{"formula": "TiTaWRu", "sg": "P4mm", "xc": "PBEsol", "atomic volume [Å^3/atom]": 15}
{"formula": "LaRh2B2N", "sg": "I4/mmm", "xc": "PBEsol", "atomic volume [Å^3/atom]": 12}
{"formula": "AuAg2In4", "sg": "P-1", "xc": "r2SCAN", "atomic volume [Å^3/atom]": 22}
{"formula": "Ca2ZrPbO6", "sg": "R3", "xc": "HSE06", "atomic volume [Å^3/atom]": 14}